a collision-limit estimate on ωB97M-V//PBE0-D3(BJ) predicts that the gas-phase reaction SnMeF3 → SnF3 + Me (remark: not checked against measurements) has a log10(k∞,max/s⁻¹) at 200 °C of -15.0, a log10(k∞,max/s⁻¹) at 300 °C of -9.2 and a log10(k∞,max/s⁻¹) at 400 °C of -5.1.